DFT results

When the TaSi2(10-12) slab with one Hf atom substituted at the Ta site 4.2 Å below its Si-terminated surface is calculated with BEEF-vdW on rescaled rev-vdW-DF2 geometries (remark: the same calculation in rev-vdW-DF2 missed its lab check on pure metals), the substitutional energy of Hf at the Ta site (μ_Hf and μ_Ta from the pure solids) is 0.07 eV.
When one Sn atom filling a single Ni vacancy 0.3 Å beneath the Ni/Si-terminated (111) facet of NiSi (unit cell with b < a < c, Sn leaves the site during geometry optimization) is calculated with rev-vdW-DF2 (remark: this method missed its lab check on pure metals; metastable, as the impurity lies lower away from the site), the substitution energy (Sn taken from solid α-Sn, Ni returned to ferromagnetic solid Ni) is 0.76 eV.
We ran RPBE on rescaled rev-vdW-DF2 geometries on a single substitutional O impurity in the surface plane of Ir(111) (off-site relaxation of O) (remark: the same calculation in rev-vdW-DF2 missed its lab check on pure metals) and found that its substitution energy of O for Ir (O referenced to gas-phase H2O minus H2, Ir to solid Ir) is 2.06 eV and its segregation energy relative to the equivalent site 4.4 Å below the surface (negative if this site is favored) is -2.37 eV.
We ran rev-vdW-DF2 on substitutional Ti on one Al site 5.3 Å below the Al-terminated Al3Ta(110) surface (remark: this method missed its lab check on pure metals) and found that its substitutional energy of Ti at the Al site (μ_Ti and μ_Al from the pure solids) is 0.60 eV.
When amorphous Zr61Ni39 with one Ni atom replaced by Cu (average over sites) is calculated with DFT-r2SCAN (remark: not checked against measurements; a learned potential made the glass; only 2 sites gave a value), the formation energy of the substitutional atom, bulk Cu and Ni references is 0.44 eV.
We ran r2SCAN+rVV10 on rescaled rev-vdW-DF2 geometries on C_W in WSi2(112) (tetragonal, Si-terminated, site depth 3.1 Å) (off-site relaxation of C) (remark: the same calculation in rev-vdW-DF2 missed its lab check on pure metals; a host atom moved far off its site; metastable, as a structure with a displaced host atom lies lower) and found that its substitution energy of C for W (C referenced to gas-phase CH4 minus 2 H2, W to solid W) is 5.85 eV.
We ran rev-vdW-DF2 on N_Ti defect at a depth of 4.6 Å in Si/Ti-terminated C54-TiSi2(131) (c > b > a cell setting, N does not stay on the site when relaxed) (remark: this method missed its lab check on pure metals) and found that its substitutional incorporation energy (N source: gaseous NH3 minus 3/2 H2, Ti sink: crystalline Ti) is 4.22 eV.
We ran rev-vdW-DF2 on one As atom filling a monovacancy 1.4 Å beneath the Mo(100) surface (remark: this method missed its lab check on pure metals) and found that its substitutional incorporation energy (As source: gaseous AsH3 minus 3/2 H2, Mo sink: crystalline Mo) is -0.29 eV and its segregation energy relative to the equivalent site 4.6 Å below the surface (negative if this site is favored) is -0.21 eV.
We ran RPBE on rescaled rev-vdW-DF2 geometries on phosphorus substituting for a single silicon atom 0.6 Å beneath the nickel-terminated (100) surface of delta-Ni2Si (lattice parameters b < a < c) (remark: the same calculation in rev-vdW-DF2 missed its lab check on pure metals; the clean slab may be magnetic) and found that its substitutional incorporation energy (P source: gaseous PH3 minus 3/2 H2, Si sink: crystalline Si) is -0.33 eV.
When Si in place of one Pt atom in the top plane of the Pt(111) surface is calculated with rev-vdW-DF2 (remark: this method missed its lab check on pure metals), the substitutional energy of Si at the Pt site (μ_Si and μ_Pt from the pure solids) is -1.53 eV and the segregation energy relative to the equivalent site 4.6 Å below the surface (negative if this site is favored) is -0.20 eV.
We ran RPBE on rescaled rev-vdW-DF2 geometries on silver substituted for one ruthenium atom 4.2 Å beneath the CsCl-type RuSi(110) surface terminated by both ruthenium and silicon (remark: the same calculation in rev-vdW-DF2 missed its lab check on pure metals; run without spin, though it may be magnetic) and found that its substitutional energy of Ag at the Ru site (μ_Ag and μ_Ru from the pure solids) is 3.16 eV.
We ran r2SCAN+rVV10 on rescaled rev-vdW-DF2 geometries on the IrSi(011) slab with one Ni atom substituted at the Ir site 0.8 Å below its Si-terminated surface (lattice parameters b < a < c) (remark: the same calculation in rev-vdW-DF2 missed its lab check on pure metals) and found that its E_f(Ni_Ir) referenced to solid Ir and FM bulk Ni is 0.10 eV and its segregation energy relative to the equivalent site 3.5 Å below the surface (negative if this site is favored) is -0.02 eV.